cation-codoped polar orthorhombic ZrO₂ containing Mg (3.12% of cation sites) and Ta (6.25% of cation sites), stress-free, one SQS (Zr₂₉Ta₂MgO₆₄), homogeneous switching, polar layers become spacers and spacers become polar; DFT-PBEsol (remark: not checked against measurements); energy offset of the reversed-polarization state from the starting state, without dopant migration: -1.1 meV per formula unit; spontaneous polarization Ps (half the switched charge along c): 54.1 μC cm⁻²
two C-for-S substitutions on adjacent sites of one S plane in free-standing 2H-phase monolayer WS₂; r²SCAN+rVV10 (remark: such values missed their lab check); ε(-1/-2) − Ev: 2.34 eV; Ec − ε(-1/-2): -0.37 eV; position of the -1/-2 defect transition level relative to E_vac: -3.61 eV
hexagonal gallium mononitride, rhodium substituting for gallium, charge -1, spin 3/2, about C3v symmetry, nucleus: Ga with 4 N at 1.90 to 1.97 Å, 3.19 Å from the atom with the most spin, mean of 3 alike; hybrid DFT (HSE06) (remark: the isotropic part lacks core polarization); ⁶⁹Ga isotropic hyperfine coupling: 3.53 MHz; ⁶⁹Ga anisotropic hyperfine parameter b (A∥ = a + 2b): -0.67 MHz
halite-structured ZnO with a cation-site Na occupancy of 4.17% and compensating oxygen vacancies making up 2.08% of the O sublattice, 0 GPa, Zn₄₆Na₂O₄₇ quasirandom supercell, single configuration; HSE06 on r²SCAN+rVV10 geometries (remark: the same calculation in r2SCAN+rVV10 missed its lab check); energy relative to the wurtzite phase: 221.7 meV per formula unit
bare Si₀.₅Ge₀.₅(100) in the p(2×2) buckled-dimer reconstruction, Cl atom (in Cl3Ti; bonded to Ti) of reacted TiCl4 (split into Cl3Ti (on Ge and Si) and Cl (on Si)), adsorption density 0.82 nm⁻²; r²SCAN ΔSCF on r²SCAN+rVV10 geometries (remark: its lab check passed, but had no case like this; one random arrangement of the alloy; other products may be lower; less sure, as electrons probably drifted into a level that the hole pulls down); Cl 2p3/2 binding energy (referenced to the vacuum level of the adsorbate-free surface, calibrated to one measured line): 203.52 eV
Mo substituting for W at the coincidence interface of tetragonal WSi2(110) with Ti-terminated TiN(111), one solute atom per 0.71 nm², matched at 4:9 surface cells, rotated by 0.2°, TiN strained by 1.2% and 0.4%; DFT (r2SCAN) (remark: this method missed its lab check; an idealized interface, with no sites tried inside the TiN; the conductor would break within itself first); ΔW_sep per solute atom (Rice-Wang), solute on the TiN fracture surface, negative for embrittlement: 3.51 eV; solute-induced change in the work of separation per unit area, with the solute left on the TiN fracture surface: 0.79 J m⁻²
In-Ga-Zn oxide (amorphous, 3:2:1 metal atomic ratio), O atom (neighbours Ga at 1.81 Å (which has 4 O), Ga at 1.86 Å (5 O), In at 2.35 Å (6 O); 2.6 Å from the defect) at interstitial H (charge -1; as H on metal; nearest metals In at 1.8 Å, In at 1.9 Å, In at 2.7 Å, In at 3.0 Å and Zn at 3.2 Å); HSE06 ΔSCF on r²SCAN geometries (remark: not checked against measurements; a learned potential made the glass; usually not the lowest form at this charge; without the cell's charged background, about 0.2 eV higher per unit of positive charge); O 1s chemical shift in binding energy, referenced to the average of all O sites in the defect-free film: -0.04 eV
bare MgO (100) substrate, W atom (in F5W; bonded to 5 F, and to 2 O of the surface) of the adsorbed product of the step WF6 → WF5* + F*, adsorption density 0.71 nm⁻²; r²SCAN on r²SCAN+rVV10 geometries (remark: the product may have lower forms; less sure, as electrons probably drifted into a level that the hole pulls down); Bader charge on core-ionised W, counting the hole's positive charge: 3.07 e; screening electrons gained by the adsorbate with the core hole (Bader count, which overstates charge transfer): 0.59